Simulation summary

compound	symmetry	system	functional	remark	result
MgO	Fm-3m, #225	interstitial N atom (N(i))	DD-RSH-CAM	the guest may have taken a host atom's site	d_min(N–Mg), q = -3 1.97 Å
Al2MgO4 spinel	Fd-3m, #227	O-site N (N(O))	HSE06	-	d_min(N–Mg), q = +1 2.01 Å; displacement of N from the lattice site in charge state +1 0.25 Å; d_min(N–Al), q = 0 1.94 Å; displacement of N from the lattice site in charge state 0 0.01 Å